First-principles data

Rb6Cl2I3Br (C2) was studied in DFT-PBEsol, where its E$_{form}$ equals -1.78 eV/atom.
Within DFT (LDA), La$_2$RuAlO$_6$ (lanthanum ruthenium aluminum oxide) (R$\bar{3}$) (remark: doubtful: it includes the strain energy of another functional's geometry) is found to have an E$_{form}$ of -3.11 eV/atom.
Within DFT-HSE06, intermetallic Ir$_2$CuNiAl$_4$ (C222) is found to have an E$_{form}$ of -0.83 eV/atom.
intermetallic NbPtCu$_4$ (F$\bar{4}$3m) was studied in PET-OMat-S (machine-learned potential), where its E$_{form}$ equals -0.17 eV/atom.
intermetallic LaAu$_2$AgGa$_2$ (P$\bar{3}$m1) was studied in AM05, where its E$_{form}$ equals -0.54 eV/atom.
Within DFT-r2SCAN, Cu$_2$In$_2$B (copper indium boride) (Immm) is found to have an E$_{form}$ of 0.36 eV/atom.
Within SCAN, ZrSnSe3Te (P3m1) (remark: doubtful: it includes the strain energy of another functional's geometry) is found to have an E$_{form}$ of -0.83 eV/atom.
InGaAlP$_3$ (indium gallium aluminum phosphide) (C222$_1$) was studied in DFT-PBEsol, where its E$_{form}$ equals -0.39 eV/atom.
Within MACE-MPA-0 (machine-learned potential), Sr$_2$PbSnO$_6$ (strontium lead tin oxide) (P2$_1$/c) is found to have an E$_{form}$ of -2.13 eV/atom.
Within vdW-DF3-opt2, BS (Fmm2) is found to have an E$_{form}$ of -0.52 eV/atom.
Au4Al3 (I4/mmm) was studied in DFT (LDA) (remark: doubtful: it includes the strain energy of another functional's geometry), where its E$_{form}$ equals -0.42 eV/atom.
Within MACE-MPA-0 (machine-learned potential), NbVRuC (niobium vanadium ruthenium carbide) (P$\bar{3}$m1) is found to have an E$_{form}$ of -0.36 eV/atom.